Task: estimate the r2SCAN result for diffusion of the Si self-interstitial along the metastable form of the coincidence interface of Si-terminated NiSi2(111) with N-terminated TiN(111) (coincidence-site match of 7:12 surface cells, θ = 10.9°, TiN strain -2.8%, -2.8%) (remark: this method missed its lab check; an idealized interface; the defect's lowest form includes an antisite, and might come apart; the clean interface may be only metastable).
Answer: segregation energy from the same defect in bulk NiSi2 (negative if bound) -4.16 eV